Simulation summary

According to r2SCAN + T-matrix and Boltzmann transport, B on C's site in 3C-SiC (space group F-43m) (charge -1, no free-carrier scattering, 1e20 defects/cm³) (remark: this method missed its lab check on dopants that give free carriers; the defect's scattering is probably a little low; the change in the bonds probably reaches beyond the atoms calculated) has an average phonon-defect scattering rate at 2 THz of 0.012 ns⁻¹, an average phonon-defect scattering rate at 3 THz of 0.059 ns⁻¹, an average phonon-defect scattering rate at 4 THz of 0.20 ns⁻¹, an average phonon-defect scattering rate at 6 THz of 1.3 ns⁻¹, an average phonon-defect scattering rate at 8 THz of 7.5 ns⁻¹ and an average phonon-defect scattering rate at 12 THz of 18 ns⁻¹.
According to PBEsol (partly with r2SCAN force constants) + T-matrix and Boltzmann transport, a molybdenum atom occupying a gallium lattice site in corundum-type Ga₂O₃ (charge +3, no free-carrier scattering, 1e20 defects/cm³) (remark: the same calculation in r2SCAN missed its lab check on dopants that give free carriers; the defect's scattering is probably a little low; the change in the bonds probably reaches beyond the atoms calculated) has an average phonon-defect scattering rate at 1.5 THz of 5.5 ns⁻¹, an average phonon-defect scattering rate at 2 THz of 26 ns⁻¹, an average phonon-defect scattering rate at 3 THz of 170 ns⁻¹, an average phonon-defect scattering rate at 4 THz of 120 ns⁻¹, an average phonon-defect scattering rate at 6 THz of 140 ns⁻¹ and an average phonon-defect scattering rate at 8 THz of 140 ns⁻¹.